Calculated properties

formula & system & theory & remark & E$_B$(C 1s) (E$_F$ = 0, calibrated to one experimental line) [eV] \\
\hline
clean Ir(111) & C atom (in C3H9Si; bonded to 3 H and Si; one of 3 alike) of the adsorbed product of the step SiHMe3 → SiMe3* + H*, adsorption density 0.98 nm⁻² & PBEsol ΔSCF on r2SCAN+rVV10 geometries & its lab check passed, but had no case like this; the product may have lower forms & 282.89 \\
clean W(110) & C atom (bonded to 3 H and Si; one of 3 alike) of intact adsorbed SiMe3(NMe2), adsorption density 0.88 nm⁻² & r2SCAN ΔSCF on r2SCAN+rVV10 geometries & its lab check passed, but had no case like this; the hole is probably overscreened in this small cell; a charge-transfer final state, so the main line may lie higher & 285.20 \\